DFT results

We ran transition-state theory on r2SCAN+rVV10 on the etch step Br2(g) → Br (held as an anion, near the surface but with no covalent bond to it) + Br (on its neighbour Si and the site's own Si), with the surface's Si-Si (the named bond) parted (the first reaction of Br2 near the Si-Si back bond of (*Si)2SiBr2; once the site has reacted with 1 Br2) on Si(100)-(2×1) slab fully Br-capped at the dimers, one Br per dimer atom (lateral cell area of 1.18 nm²) (remark: this method missed its lab check on barriers; another bond may react more easily; includes the strain of a crowded layer; one ligand starts as a bridge to another atom) and found that its log10 r (r in s⁻¹ per free site) from the gas phase at 1 Torr, 25 °C is -21.7, its log10 r (r in s⁻¹ per free site) from the gas phase at 1 Torr, 250 °C is -11.6, its log10 r (r in s⁻¹ per free site) from the gas phase at 1 Torr, 600 °C is -6.0, its log10 k_ads→TS (s⁻¹) at 25 °C, adsorbed state as reactant is -16.5, its log10 k_ads→TS (s⁻¹) at 250 °C, adsorbed state as reactant is -4.3 and its log10 k_ads→TS (s⁻¹) at 600 °C, adsorbed state as reactant is 2.3.